Simulation summary

compound; symmetry; system; functional; remark; result
Pb2GaSbSe5; Pnma; -; r²SCAN; -; "shear modulus μ 10 GPa; elastic modulus (E) 26 GPa"
Hf6CCl12; R-3; -; r²SCAN; with a line 69% as strong at 162 cm⁻¹; wavenumber of the most intense Raman band in the region above 50 cm⁻¹ 190 cm⁻¹
BaW6Br3Cl11; P1; -; r²SCAN; -; net spin moment 0.00 μ_B/atom
Au3Ge2Si3P6; I-43m; -; r²SCAN; -; "mass density 6.38 g/cm³; cohesive energy of the solid 3.89 eV atom⁻¹"
Al2V2S5; R3m; -; r²SCAN+rVV10; -; "maximum local moment m_max 2.22 μB; saturation magnetization 0.00 T; energy gain of the FM state over the most stable alternative spin configuration -229 meV per magnetic atom"
CuPd3O4; Pnnm; temperature: 300; Boltzmann equation in r²SCAN+U; -; "mean phonon Γ/ω at 300 K (r2SCAN+U BTE) 0.40 %; coherence fraction κC/κL at 300 K (r2SCAN+U, BTE) 1.00 %"
La3Pd3Se4; I-43d; -; r²SCAN; -; cell volume per atom 22.8 Å^3/atom
BiSnSbO6; P312; -; r²SCAN; -; formation enthalpy -1.60 eV atom⁻¹